Calculated properties

With DFT-r2SCAN, we obtain for Rb$_2$KHg$_3$F$_{12}$ (P-1) an electrons per atom (filled shells, Rb 4p) of 6.0, a band centre from the valence band top (filled shells, Rb 4p) of -7.85 eV, an electrons per atom (filled shells, K 3p) of 6.0, a band centre from the valence band top (filled shells, K 3p) of -10.68 eV, an electrons per atom (filled shells, Hg 5d) of 9.5 and a band centre from the valence band top (filled shells, Hg 5d) of -5.48 eV. Calculations on RaFeAsO (P4/nmm) with DFT-r2SCAN yield an electrons per atom (filled shells, Fe 3d) of 6.6, a band centre from the Fermi level (filled shells, Fe 3d) of -3.28 eV, an electrons per atom (filled shells, As 4s) of 1.8, a band centre from the Fermi level (filled shells, As 4s) of -11.13 eV, an electrons per atom (filled shells, As 4p) of 4.1 and a band centre from the Fermi level (filled shells, As 4p) of -2.97 eV.